formula	space group	case	method	remark	energy of the lowest plasmon for the best-conducting or the mean polarisation [eV]
Rh<sub>2</sub>HfMg	Fm-3m	wavelength: 633, thickness: 10	PBEsol, for the best-conducting or the mean polarisation	above a zero of ε1 at 2.07 eV that is too damped to count	15.46